compound & case & functional & result \\
\hline
β polymorph of Si$_3$N$_4$ with 4.5 NH$_2$ and 4.5 NH per nm² on its (10$\bar{1}$0) facet & recoil ejection of N from the surface, individual trajectory of nitrogen recoiling perpendicularly outward from 2.70 Å below the slab's highest atom, initial kinetic energy 17.59 eV, 3 N–Si bonds to the surface, 0 K, 1.32 nm² cell & r2SCAN molecular dynamics & normal kinetic energy of the N atom at 47.71 fs 1.45 eV; normal kinetic energy of the N atom at 59.71 fs 1.38 eV; normal kinetic energy of the N atom at 71.71 fs 1.36 eV \\
initially clean Mo(110) with 10.7 N atoms added per nm² & recoil ejection of N from the surface, individual trajectory of nitrogen recoiling perpendicularly outward from 0.33 Å below the slab's highest atom, initial kinetic energy 10.2 eV, 3 N–Mo bonds to the surface, 0 K, 0.84 nm² cell & r2SCAN molecular dynamics & normal kinetic energy of the N atom at 4.63 fs 9.07 eV; normal kinetic energy of the N atom at 9.69 fs 7.13 eV; normal kinetic energy of the N atom at 14.42 fs 5.46 eV; normal kinetic energy of the N atom at 20.76 fs 4.09 eV; normal kinetic energy of the N atom at 27.67 fs 2.99 eV; normal kinetic energy of the N atom at 36.48 fs 1.93 eV \\